Q: What does rev-vdW-DF2 give for the reaction cyclo[C(CHCH2)CHCHCHCH]* + O* → cyclo[C(CHCH)CHCHCHCH]* + OH* on Ru(10-11) (remark: not checked against measurements)?
A: The Δ$_{r}$E for separately adsorbed species is 0.31 eV.

Q: What does rev-vdW-DF2 give for SiHF$_{2}$* → SiF$_{2}$* + H* on Rh(211) (remark: not checked against measurements)?
A: The Δ$_{r}$E for separately adsorbed species is -1.21 eV.